Formula, Space group, System, Theory, Remark, Bulk elastic modulus [GPa]
Y4IrS3, "Cmmm, no. 65", -, SevenNet-0 (machine-learned potential), -, 75
In3Al2BAs6, P3m1, -, MACE-MPA-0 (machine-learned potential), -, 63
ScCu2Zn, Pm-3m, -, PET-OMAD-S (machine-learned potential), -, 104
La2RhIn4Si2, "I4/mmm, no. 139", -, MACE-MPA-0 (machine-learned potential), -, 67
CdHg2Zn2S5, "R3m, no. 160", -, PET-OMAD-S (machine-learned potential), -, 63
Co2Pt2Ni3, "C2/m, no. 12", -, PET-OMat-S (machine-learned potential), -, 174
Cd2HgSe3, "P3m1, no. 156", -, PET-OMAD-S (machine-learned potential), -, 51
La2Ru2PbSi, "P4mm, no. 99", -, PET-OMat-S (machine-learned potential), -, 55
KPbF3, "Pm-3m, no. 221", -, PBEsol, -, 45
BeHg2ZnTe4, R3m, -, PET-MAD-S 1.6 (machine-learned potential), -, 44
Zn2SbNi3O8, R-3m, -, PET-OMat-S (machine-learned potential), not the ground state, 148
Au7Ag2, "P-31m, no. 162", -, HSE06, -, 135
CaIn2SnO6, "R-3, no. 148", -, PBEsol, -, 98
WRuCo, P63/mmc, -, PET-OMat-S (machine-learned potential), -, 285
InAlPSb, "P-4m2, no. 115", -, PBEsol, -, 60
TaAgGa2, "P4/mmm, no. 123", -, PET-OMat-S (machine-learned potential), -, 126
CdHg5SSe5, P3m1, -, r2SCAN, -, 51
NiF3, Pm-3m, on the lattice of TiF3, MACE-MPA-0 (machine-learned potential), -, 45
ScTiCu, "P4/nmm, no. 129", -, PET-OMat-S (machine-learned potential), -, 91
MgMn2C, "R3m, no. 160", -, PBEsol, -, 93
LuPt2Ni, "P4/mmm, no. 123", -, r2SCAN, -, 183
Mg2NiCd, "Fm-3m, no. 225", on the lattice of Mg2NiCu, PBEsol, -, 137
Al2B4SbAs5, Cm, -, SevenNet-l3i5 (machine-learned potential), -, 77
ordered Mg0.5Cd0.5Se, "Amm2, no. 38", on the lattice of MgCdTe2, HSE06, -, 12